Simulation summary

[r2SCAN+rVV10] 2H-MoSe2 in P63/mmc, Sb on Mo's site: QTAIM charge of the Sb atom with the defect in the +1 charge state = 1.17 e, QTAIM charge of the Sb atom with the defect in the 0 charge state = 1.14 e, QTAIM charge of the Sb atom with the defect in the -1 charge state = 1.11 e, QTAIM charge of the Sb atom with the defect in the -2 charge state = 1.08 e